With r2SCAN+rVV10 on rescaled rev-vdW-DF2 geometries, we obtain for Hf substituting for one Si atom in the outermost layer of the Si/Ti-terminated C54-TiSi₂(131) surface (axes a < b < c) (remark: the same calculation in rev-vdW-DF2 missed its lab check on pure metals) a substitutional formation energy E_form (Hf supplied by solid hafnium, Si removed to solid silicon) of 1.25 eV and an energy change on moving the impurity to this site from an equivalent site 4.6 Å below the surface of -0.01 eV.
Calculations on Sb_Mo defect 1.2 Å beneath the Si-terminated hexagonal MoSi₂(10-11) surface (Sb relaxes off the site) with rev-vdW-DF2 (remark: this method missed its lab check on pure metals; metastable, as the impurity lies lower away from the site) yield an energy change on replacing one molybdenum atom with antimony drawn from gaseous SbH₃ less 3/2 H₂, the removed atom going to solid molybdenum of 0.05 eV and an energy change on moving the impurity to this site from an equivalent site 4.6 Å below the surface of -4.21 eV.